r²SCAN+D4 gives Lu2Cu2Se3S in No. 11 a CBM effective mass of 0.65 m0. r²SCAN+U gives CrSbO4 in I41md a CBM effective mass of 0.39 m0.